Computed values

amorphous HfO₂ film with W(110) top and bottom electrodes and 6.2 × 10¹⁴ cm⁻² of extra oxygen, model's only W atom bonded to eight W and two O in the electrode in a stack by PBEsol on r2SCAN geometries (remark: atoms' shifts narrowly missed their lab check; one small model of the interface; the stack has a lower, rebuilt form) → initial-state core-level binding-energy shift (CLS) of W 4f relative to the mean for the electrode's interior sites 0.53 eV